First-principles data

With LAK with a full core hole on r²SCAN geometries, we obtain for an O atom (of a hydroxyl; neighbours Zn at 2.02 Å (which has 4 O), In at 2.21 Å (6 O), Zn at 2.27 Å (5 O); H at 0.990 Å; 0.99 Å from the defect) at interstitial H (charge +1; as a hydroxyl; nearest metals Zn at 2.4 Å, In at 2.5 Å, Zn at 2.6 Å, In at 2.6 Å and In at 2.7 Å) in amorphous In-Zn oxide (In:Zn = 1:1) (remark: such values missed their lab check; a learned potential made the glass) a shift of the onset of the O K-edge absorption (relative to the same atom without the defect) of 1.62 eV and a shift of the centroid of the O K-edge absorption (relative to the same atom without the defect) of 1.00 eV.